Calculated properties

## gaseous TaH3(CH3)Cp
ωB97X-D3(BJ) results
dipole moment: 3.65 D

## gaseous RhH(acac)Br, acac: acetylacetonate
ωB97X-D3(BJ) results
dipole moment: 7.01 D

## gaseous Ta(PH2)Br4
ωB97X-D3(BJ) results
dipole moment: 0.86 D

## gaseous LaCp2(SiH3), name: bis(cyclopentadienyl)(silyl)lanthanum
ωB97M-V without VV10//ωB97X-D3(BJ) results
dipole moment: 6.06 D

## gaseous Ga(CH3O)3
ωB97X-D3(BJ) results
dipole moment: 0.00 D

## gaseous Al(CH3S)(CH3)Cl
ωB97X-D3(BJ) results
dipole moment: 0.32 D

## gaseous LaCl2(OtBu), name: (tert-butoxo)dichlorolanthanum
ωB97M-V without VV10//ωB97X-D3(BJ) results
dipole moment: 4.43 D

## gaseous CoCp(py), name: (cyclopentadienyl)(pyridine)cobalt
ωB97M-V without VV10//ωB97X-D3(BJ) results
dipole moment: 6.97 D

## gaseous Sc(NH2)Br2
ωB97X-D3(BJ) results
dipole moment: 2.90 D

## gaseous Ni(OOH)Cp
ωB97X-D3(BJ) results
dipole moment: 2.47 D

## gaseous Pt(CH3)2(PH2)Cp
ωB97X-D3(BJ) results
dipole moment: 2.44 D

## gaseous Rh(OH)3
ωB97X-D3(BJ) results
dipole moment: 3.78 D

## gaseous Ta(CH3)5
ωB97X-D3(BJ) results
dipole moment: 1.46 D

## gaseous Ni(CH3CH2O)Cp
ωB97X-D3(BJ) results
dipole moment: 1.29 D

## gaseous SeMe(tBu), name: (tert-butyl)(methyl)selenium
ωB97M-V without VV10//ωB97X-D3(BJ) results
dipole moment: 1.46 D

## gaseous Sn(N(CH3)2)Cl
ωB97X-D3(BJ) results
dipole moment: 3.22 D